Relaxed structures from a DFT study of Ti on Si's site next to interstitial H in SiC (P63mc)

They can include metastable forms and reference structures, such as a clean host or a free molecule. Learned potentials proposed many of the starting structures, and made any amorphous part.

A periodic cell (C80HSi79Ti, charge -1), relaxed in r2SCAN:
161
Lattice="-6.1558 10.6621 0 7.6947 -2.6655 -10.0771 -12.3115 -5.3311 0" pbc="T T T"
Si -0.003 -5.329 -10.067
Si -4.616 -2.665 -10.068
Si 1.537 -2.663 -10.068
Si 3.079 -0.001 -10.075
Si 6.156 -0.002 -10.076
Si -4.617 2.661 -10.068
Si -1.538 2.662 -10.068
C -6.155 -5.334 -8.193
C -3.079 -5.345 -8.21
C -7.699 -2.662 -8.194
C -4.614 -2.663 -8.168
C -1.528 -2.66 -8.205
C 1.541 -2.661 -8.182
C 4.617 -2.665 -8.187
C -9.235 0.001 -8.189
C -6.169 0.008 -8.209
C -3.069 0.008 -8.204
C 0.008 0.006 -8.198
C 3.081 0.003 -8.185
C -10.773 2.665 -8.187
C -7.698 2.665 -8.192
C -4.619 2.663 -8.18
C -1.537 2.666 -8.182
C 1.539 2.668 -8.188
C -6.159 5.332 -8.18
C -3.079 5.331 -8.19
C 0 5.331 -8.187
Si -4.618 -6.22 -7.56
Si -3.051 -3.574 -7.581
Si -7.697 -0.888 -7.56
Si -4.622 -0.855 -7.58
Si -1.531 -0.883 -7.566
Si 1.541 -0.886 -7.554
Si 4.617 -0.891 -7.553
Si -9.235 1.777 -7.557
Si -6.161 1.778 -7.555
Si 0 1.779 -7.555
Si 3.076 1.78 -7.552
Si -7.697 4.439 -7.555
Si -4.618 4.443 -7.554
Si -1.54 4.444 -7.556
Si 1.537 4.444 -7.557
Si -3.077 7.107 -7.556
Si -0.002 7.108 -7.558
Si -6.171 -3.562 -7.546
Si 0.001 -3.55 -7.543
Si -3.075 1.778 -7.543
C -7.703 -6.24 -5.659
C -2.948 -3.658 -5.743
C -6.26 -3.613 -5.693
C -9.257 -3.55 -5.659
C -10.776 -0.886 -5.662
C -7.704 -0.888 -5.664
C -1.508 -0.869 -5.69
C 1.544 -0.886 -5.661
C -4.643 -0.724 -5.742
C -12.312 1.776 -5.662
C -9.237 1.777 -5.661
C -6.17 1.794 -5.661
C -3.068 1.785 -5.654
C -0.003 1.784 -5.661
C -10.777 4.437 -5.664
C -7.687 4.423 -5.661
C -4.618 4.442 -5.66
C -1.537 4.448 -5.661
C -6.144 7.117 -5.654
C -3.076 7.103 -5.661
Ti -4.536 -2.62 -5.065
Si -6.169 -5.334 -5.041
Si -7.706 -2.674 -5.041
Si -1.565 -2.644 -5.023
Si -9.237 0 -5.039
Si -6.172 0.022 -5.044
Si -3.074 -0.031 -5.023
Si 0.005 0.005 -5.045
Si 3.079 0.001 -5.041
Si -10.775 2.665 -5.04
Si -7.696 2.666 -5.036
Si -4.612 2.662 -5.041
Si -1.542 2.669 -5.038
Si 1.529 2.668 -5.038
Si -9.223 5.308 -5.045
Si -6.156 5.34 -5.041
Si -3.08 5.329 -5.04
Si -0.001 5.333 -5.039
Si -4.615 7.996 -5.04
Si -1.543 7.988 -5.039
H -3.132 -1.809 -4.422
C -9.233 -5.331 -3.151
C -0.002 -0.001 -3.151
C -10.779 -2.664 -3.148
C -7.707 -2.667 -3.147
C -12.311 0.002 -3.15
C -9.235 0 -3.149
C -6.157 -0.002 -3.149
C -3.076 0.035 -3.125
C -13.851 2.66 -3.148
C -10.773 2.665 -3.149
C -7.696 2.665 -3.148
C -4.62 2.667 -3.149
C -1.536 2.672 -3.147
C -12.319 5.321 -3.147
C -9.236 5.331 -3.15
C -6.156 5.327 -3.15
C -3.079 5.329 -3.149
C -7.664 7.981 -3.125
C -4.609 7.997 -3.15
C -4.656 -2.689 -3.017
Si -3.085 -1.782 -2.569
Si -10.775 -4.446 -2.524
Si -7.695 -4.443 -2.518
Si -12.313 -1.774 -2.517
Si -9.238 -1.779 -2.519
Si -6.171 -1.782 -2.499
Si -13.851 0.885 -2.518
Si -10.773 0.889 -2.518
Si -7.692 0.888 -2.519
Si -4.616 0.892 -2.513
Si -1.539 0.895 -2.514
Si -15.388 3.553 -2.523
Si -12.314 3.551 -2.52
Si -9.232 3.556 -2.52
Si -6.154 3.555 -2.522
Si -3.079 3.552 -2.52
Si -10.783 6.208 -2.499
Si -7.691 6.218 -2.514
Si -4.618 6.22 -2.522
Si -6.15 8.881 -2.514
C -10.771 -4.446 -0.631
C -12.311 -1.775 -0.622
C -9.236 -1.777 -0.625
C -6.168 -1.769 -0.603
C -13.85 0.886 -0.623
C -10.772 0.889 -0.624
C -7.692 0.892 -0.627
C -4.619 0.889 -0.617
C -1.533 0.89 -0.62
C -15.391 3.556 -0.631
C -12.312 3.551 -0.626
C -9.229 3.554 -0.627
C -6.152 3.556 -0.626
C -3.077 3.553 -0.624
C -13.849 6.22 -0.62
C -10.772 6.204 -0.603
C -7.696 6.217 -0.618
C -4.617 6.221 -0.626
C -9.225 8.89 -0.627
C -6.151 8.887 -0.619
Si -10.773 -2.672 -0.01
Si -9.229 0.002 -0.006
Si -3.075 -0.007 -0.003
Si -13.856 2.668 -0.009
Si -10.769 2.669 -0.005
Si -7.69 2.668 -0.004
Si -15.389 5.331 -0.003
Si -6.157 5.332 0
Si -3.08 5.331 -0.001
Si -10.767 8 -0.011
Si -7.7 8.002 -0.004
Si -4.617 7.998 -0.001
Si -6.154 10.662 0.001
